DFT results

formula, system, method, remark, ETS − E(gas-phase reactant) [eV]
dissociation of adsorbed HCOOH to adsorbed HCO and OH on the Ru(0001) surface with C2H5 preadsorbed at a coverage of 4.9 nm⁻², 1.02 nm² surface supercell, optB88-vdW//rev-vdW-DF2, the same calculation in rev-vdW-DF2 missed its lab check on clean surfaces' barriers; the layer has a lower arrangement that the search missed; the search may have missed a lower arrangement of the layer; any barrier to entering the layer is left out, -0.49
the reaction MoH2Cp2* → MoH2(cyclo[CCHCHCHCH])(Cp)* + H* on Mo(321) precovered with 6.6 CO per nm², 1.67 nm² cell, RPBE//rev-vdW-DF2, "the barrier may be too low, as DFT didn't follow the whole path; DFT didn't follow the whole path", 0.15
dissociation of adsorbed N2H4 into adsorbed NH2NH and H on the Rh(111) surface precovered with 1.9 MeCp ligands per nm², 1.57 nm² surface supercell, optB88-vdW//rev-vdW-DF2, the same calculation in rev-vdW-DF2 missed its lab check on clean surfaces' barriers; any barrier to entering the layer is left out, -0.40
BH3* dissociation into BH2* + H* on the Ir(111) surface at an acac coverage of 1.9 nm⁻², "1.61 nm² cell, acac: acetylacetonate", optB88-vdW//rev-vdW-DF2, the same calculation in rev-vdW-DF2 missed its lab check on clean surfaces' barriers; any barrier to entering the layer is left out; the saddle is mainly another motion than the bond's breaking; further bonds break past the saddle, -2.37